DFT results

According to DFT (PBEsol), Cd₇S₅Se₂ (No. 119) (shear strain of +1.12% between the [001] and [110] directions) has an electron effective mass of 0.09 m_0. At the DFT (LDA) level, G-phase Ti₆Ni₁₆Ge₇ (ε_biax = +3.6% in the (110) plane) shows an electronic DOS in a window of about ±0.4 eV centered on the Fermi energy of 0.749 states/eV per atom. According to DFT (LDA), InBP₂ (No. 156) ([0001] axis strained uniaxially by +3%) has an electronic DOS in a window of about ±0.2 eV centered on the Fermi energy of 0.164 states/eV per atom and a Fermi-surface average of vF of 3.899 10⁵ m/s. At the PET-OMat-S (machine-learned potential) level, TiNb₃Ru₈Al₄ (No. 166) (remark: without LO-TO splitting) shows a maximum zone-center phonon frequency (no LO-TO splitting) of 320 cm⁻¹. At the PET-OMAD-S (machine-learned potential) level, a sheet of Sr2CuO2I2 (-1% biaxial strain in its plane) shows a strain energy Es of 1.990 meV/atom and a mean normal membrane stress (tension positive) of -1.448 N/m. At the PBE+D3(BJ) level, CdI2-type NiO₂ (ε_biax = -0.75% in the (0001) plane) shows a strain energy Es of 1.483 meV/atom and a half-trace of the in-plane stress tensor (compression negative) of -2.952 GPa. At the DFT (LDA) level, In₂Al₂SbPAs₂ (No. 1) (P1 site ordering, fraction of unlike pairs = 67%) (remark: doubtful: it includes the strain energy of another functional's geometry) shows a formation energy of -0.29 eV/atom. According to PW91, Ti₂W₃ (No. 12) has a calculated band gap of 0.00 eV.